First-principles data

At the HSE06 level, neutral Cu on the Al site in intermetallic Cu$_7$Al [Fm$\bar{3}$m] (32-atom simulation cell, Cu-rich chemical potentials) (remark: doubtful: it includes the strain energy of another functional's geometry) shows an E$_{form}$ of 0.1 eV. According to r2SCAN, intermetallic HfSc$_2$Ru$_4$In [C2/m] has a mean atomic volume of 16 Å³/atom. At the PBEsol level, intermetallic MnRhCoZn [F$\bar{4}$3m] shows a density of states within about 0.4 eV of the Fermi energy of 0.951 states/eV per atom, a spin polarization P close to the Fermi level of 52.63 % and a largest local magnetic moment (spin contribution) of 2.678 Bohr magnetons. According to r2SCAN, LaRuIrP2 [P4/nmm] has a density of states within about 0.2 eV of the Fermi energy of 0.314 states/eV per atom. According to PET-OMat-S (machine-learned potential), TiPdAu2 [Pmmn] has a lowest Γ-point phonon frequency excluding acoustic modes (imaginary reported as negative) of 59.74 cm-1. According to PBEsol, intermetallic Nb$_5$VCoRh [Pmm2] has a mean atomic volume of 16 Å³/atom. At the r2SCAN+rVV10 level, Ir substituting for In in CuAu-ordered CuInS2 [P-4m2] (1 in 8) shows a net magnetic moment of the simulation cell (spin only) of 2 Bohr magnetons and a largest local magnetic moment (spin contribution) of 0.960 Bohr magnetons. At the LDA level, Al3 B3 N3 P2 Sb1 [P31m] (remark: doubtful: it includes the strain energy of another functional's geometry) shows an excess enthalpy over a mechanical mixture of P3m1 AlBNP and P3m1 AlBNSb of -5.488 meV/atom. According to HSE06, an intermetallic VPdAu(110) slab [I4mm] (t$_{film}$ = 5.8 Å) (remark: doubtful: it includes the strain energy of another functional's geometry) has a surface energy γ of 1.5 J/m². According to HSE12s, a (10$\bar{1}$0) slab of PdNiGe (palladium nickel germanide) [P$\bar{6}$2m] (t$_{film}$ = 16.1 Å) has a vacuum work function of 4.6 eV. According to r2SCAN+D3(BJ), a neutral Ba monovacancy (next to 8 Au and 4 Ge) in Ba$_2$Au$_3$Ge (barium gold germanide) [Pmm2] (calculated in a cell of 24 atoms) has a density of states within about 0.4 eV of the Fermi energy of 0.423 states/eV per atom. According to r2SCAN, LuAlO$_3$ (lutetium aluminum oxide) [Pm$\bar{3}$m] has a mean atomic volume of 10 Å³/atom. According to r2SCAN, Sc-site Ta in intermetallic Sc$_2$RhGa$_8$ [Cmmm] (1/6 substitution) has a cell parameter a of 5.860 Å, a cell parameter along the b axis of 5.867 Å, a cell length c of 10.67 Å, a mean dopant-site bond length (CN = 12) of 2.859 Å and a relative change in mean atomic volume of -0.883 %. According to PBEsol, a neutral Ga vacancy in KGa [Pnma] (32-atom cell, Ga-rich) has an E$_{form}$ of 0.8 eV. According to rVV10, a neutral Sn monovacancy in SnMoTe$_4$ (tin molybdenum telluride) [P$\bar{6}$m2] (24-site supercell, all Δμ = 0 relative to the elemental phases) (remark: doubtful) has an E$_{form}$ of 0.3 eV. At the r2SCAN-L level, intermetallic ScCu$_4$ZnAl$_2$ [P4/mmm] shows a density of states within about 0.4 eV of the Fermi energy of 0.378 states/eV per atom. According to r2SCAN, Zr$_6$PtGe$_2$ (zirconium platinum germanide) [P31m] has a density of states within about 0.4 eV of the Fermi energy of 0.925 states/eV per atom. According to HSE06, the (100) surface of SrAuCuGe2 [I-4m2] (4.3 Å film) has a calculated energy gap of 0.0 eV. According to HSE06, a (11$\bar{2}$0) slab of ScInSe$_2$ (scandium indium selenide) [R3m] (t$_{film}$ = 3.8 Å) has a calculated lowest direct band-gap energy E$_{dir}$ of 2.659 eV. At the r2SCAN level, Ga-site In (5-fold site) in intermetallic Ca$_2$Zn$_4$Ga$_3$Al [C222] (1/9 substitution) shows a density of states within about 0.4 eV of the Fermi energy of 0.313 states/eV per atom. At the PBEsol level, an intermetallic LaYAuZn(110) slab [P4mm] (t$_{film}$ = 7.7 Å) (remark: doubtful) shows a density of states within about 0.2 eV of the Fermi energy of 0.919 states/eV per atom. According to r2SCAN, intermetallic SrCa$_4$Mg [P4/mmm] has a cell parameter a of 4.080 Å, a cell length c of 14.92 Å, a density ρ of 1.821 g/cm^3, a mean nearest-neighbor separation of 3.707 Å and a minimum distance between any two atoms of 3.451 Å. According to HSE06+D3(BJ), Nb$_3$VTe$_8$ (niobium vanadium telluride) [R$\bar{3}$m] (remark: not the ground state; doubtful: it includes the strain energy of another functional's geometry) has an E$_{form}$ of -0.4 eV per atom. At the PBEsol level, the (010) surface of Ga2SSe2 [Cm] (11.3 Å film) shows a surface energy γ of 0.3 J/m².